DFT results

baddeleyite (ZrO2), defect pair of a vacancy on the oxygen sublattice and substitutional fluorine on the oxygen site (V_O–F_O), charge 0, spin 1/2, on the O site with 4 Zr at a mean 2.21 Å and the O site with 3 Zr at a mean 2.09 Å, about C1 symmetry, nucleus: Zr with 6 O at 2.06 to 2.26 Å, 3.34 Å from the atom with the most spin; r2SCAN on HSE06 geometries (remark: hardly checked against measurements for such a metal; much of the isotropic part may be the PAW potential's error; the isotropic part is numerically unsure by about 3 MHz; the orbital term is left out, and may be large; the isotropic part lacks core polarization; in a test radical the isotropic part was over 25% off the all-electron value); isotropic ⁹¹Zr HFCC -14.5 MHz